orthorhombic Tl$_{2}$Cu$_{2}$SnS$_{4}$ (#72)
functional: LAK
theoretical excess of the least direct gap over the band gap in LAK: 0.32 eV

hexagonal KCuSe (#194)
functional: LAK
theoretical excess of the least direct gap over the band gap in LAK: 0.00 eV

CaCd2P2 (P-3m1)
functional: LAK
theoretical excess of the least direct gap over the band gap in LAK: 0.10 eV

CaMnO3 (Pnma)
functional: LAK
theoretical excess of the least direct gap over the band gap in LAK: 0.04 eV